compound, symmetry, system, functional, remark, result
"amorphous InGaZnO4 slab, bare before 12.0 HCl per nm² were added", -, "recoil ejection of Ga(OH2) from the surface, kick along the outward normal to the group Ga(OH2) as a whole, which has 4 Ga-O bonds to the surface and whose Ga lies 6.90 Å below the highest atom, 1.16 nm² cell at 0 K", DFT (r2SCAN), a learned potential made the glass; on a coarse k-mesh that may miss the band edges, computed band-gap energy of the slab before the impulse is applied 2.42 eV
originally bare monoclinic HfO2(-111) on which O has been replaced by 2 Cl at 1.5 per nm², -, "recoil ejection of HfCl from the surface, kick along the outward normal to the group HfCl as a whole with ligands that it shared with its neighbours, which has 6 Hf-O, 1 Hf-Cl and 1 Cl-Hf bonds to the surface and whose Hf lies 2.49 Å below the highest atom, 1.31 nm² cell at 0 K", DFT (r2SCAN), on a coarse k-mesh that may miss the band edges, computed band-gap energy of the slab before the impulse is applied 4.48 eV
AlN, P63mc, "cleavage through a sheet of Cd on Al sites in the (10-10) plane, wurtzite structure, 1.62 Cd per nm² or 1 per 4 primitive cells of the plane, neutral cell, cut between atomic planes 1.79 Å apart, with Al and N outermost on both sides, with Cd on the relaxed surface after cleaving", DFT (r2SCAN), may depend on the slab's thickness; on a k-mesh that may miss the band edges, computed slab band gap including surface states 1.04 eV
"wurtzite ZnO(10-10), initially bare, with O replaced by 2 Cl at 1.5 per nm²", -, "recoil ejection of Zn from the surface, kick along the outward normal to the Zn atom, which has 2 Zn-O and 2 Zn-Cl bonds to the surface and lies 2.85 Å below the highest atom, 1.34 nm² cell at 0 K", DFT (r2SCAN), on a coarse k-mesh that may miss the band edges, computed band-gap energy of the slab before the impulse is applied 1.31 eV
originally bare monoclinic ZrO2(-111) on which O has been replaced by 2 F at 6.8 per nm², -, "recoil ejection of ZrF from the surface, kick along the outward normal to the group ZrF as a whole with ligands that it shared with its neighbours, which has 4 Zr-O, 3 Zr-F and 1 F-Zr bonds to the surface and whose Zr lies 2.95 Å below the highest atom, 1.33 nm² cell at 0 K", DFT (r2SCAN), on a coarse k-mesh that may miss the band edges, computed band-gap energy of the slab before the impulse is applied 4.11 eV
initially clean Ge(100)-p(2×2) (asymmetric dimers) with 12.5 F/nm² added, -, "recoil ejection of F from the surface, kick along the outward normal to the F atom, which has 1 F-Ge bond to the surface and is outermost, 1.28 nm² cell at 0 K", DFT (r2SCAN), on a coarse k-mesh that may miss the band edges, computed band-gap energy of the slab before the impulse is applied 1.55 eV